Computed values

r2SCAN+rVV10 predicts that InCl₃ adsorbate on the clean (111) surface of iridium (non-dissociative adsorption, θ = 0.98 nm⁻²) (remark: at best metastable, as a reacted form is lower in r2SCAN+rVV10) has a shortest In-Ir bond length between adsorbate and surface of 2.57 Å, a shortest Cl-Ir bond length between adsorbate and surface of 2.41 Å and a largest change in In-Cl bond length on adsorption of 0.318 Å.